Calculations on the (100) surface of YScInN3 [C2/m] (14.7 Å film) with r2SCAN yield an electron affinity (EA) of 2.36 eV.
Calculations on the (11-20) CuPt-ordered AlGaAs2 surface (film thickness 8.1 Å) with HSE06@PBE yield an electron affinity (EA) of 3.78 eV.